Computed values

orthorhombic CoCuSn2 (Pnnm)
functional: SevenNet-0 (machine-learned potential)
incompressibility: 96 GPa

Ga4InP3As2 (Cm)
functional: PET-OMAD-S (machine-learned potential)
Hill shear modulus: 37.10 GPa
Hill Young's modulus EH: 94.37 GPa
polycrystalline Poisson's ratio ν (Hill average): 0.272
hardness (Vickers, empirical estimate): 5.601 GPa
vL (polycrystal): 4.976 km/s
transverse acoustic velocity vT in polycrystalline form: 2.785 km/s

hexagonal In2TeSe (P6_3mc)
functional: rev-vdW-DF2
atomic volume: 33.2 A^3/atom

orthorhombic ZrSiO4 (Cmmm), under an applied pressure of 5 GPa
functional: DFT-PBEsol
harmonic mean of the directional hole effective masses: 1.633 m_e

cubic perovskite BaMoO3
functional: DFT-PBEsol
atomic volume: 12.9 A^3/atom

orthorhombic PbSi2C3 (Imm2), +1.6% strain applied along the [010] axis
functional: DFT-PBE
softest optical mode frequency at q = 0 (negative if unstable): 154.9 cm^-1

rhombohedral PbSc2NbO6 (R32)
functional: MACE-MPA-0 (machine-learned potential)
ΔEf: -2.64 eV per atom

trigonal TiO2 (P3_221), (0001)-plane biaxial strain: +1.6%, cell clamped out of plane
functional: GFN1-xTB (tight binding)
softest optical mode frequency at q = 0 (negative if unstable): 70.17 cm^-1